Simulation summary

Fe impurity in VN (vanadium nitride) (P-6m2) (rich limits set by the pure elements or spontaneous vacancies, ignoring other compounds) was studied in optB86b-vdW on r²SCAN geometries (remark: the same calculation in r2SCAN missed its lab check), where its equilibrium activation energy for diffusion by the V vacancy mechanism, relative to its most stable site (V-rich limit) equals 6.98 eV and its equilibrium activation energy for diffusion by the V vacancy mechanism, relative to its most stable site (N-rich limit) equals 4.25 eV.